Simulation summary

tetragonal AlNi$_5$Se$_2$ in I4/mmm, no. 139 by PET-OMat-S (machine-learned potential) (remark: doubtful: it includes the strain energy of another functional's geometry) -> formation energy from the elements -0.4 eV atom⁻¹
ScNi6Si6 in P6/mmm by DFT-LDA (remark: doubtful: it includes the strain energy of another functional's geometry) -> formation energy from the elements -0.7 eV atom⁻¹
cubic Al$_2$Y$_6$N in Fm-3m, no. 225 by r2SCAN meta-GGA -> formation energy from the elements -0.6 eV atom⁻¹
tetragonal BiAgRb$_2$Cl$_6$ in I4/m, no. 87 by DFT (PBEsol) -> formation energy from the elements -1.4 eV atom⁻¹